PET-OMat-S+D3(BJ) (machine-learned potential) predicts that In4Ga2P3As3 (Cm) (under biaxial strain of -3% in the (001) plane) has a strain energy Es of 18.02 meV atom⁻¹ and an average in-plane normal stress (+ tensile, − compressive) of -3.890 GPa.
MACE-MPA-0+D3(BJ) (machine-learned potential) predicts that InGa2AsSb2 (Cm) (uniaxially strained by +2.4% along [100]) has a strain energy Es of 3.901 meV atom⁻¹ and a tension-positive uniaxial stress of 1.811 GPa.
DFT-PBEsol predicts that Tl3VSe4 (I-43m) (under biaxial strain of -4.5% in the (001) plane) has a strain energy Es of 23.85 meV atom⁻¹ and an average in-plane normal stress (+ tensile, − compressive) of -3.088 GPa.
DFT-PBE predicts that SrY2Si2 (P4mm) (uniaxially strained by -2% along [001]) has a strain energy Es of 0.871 meV atom⁻¹ and a tension-positive uniaxial stress of -0.328 GPa.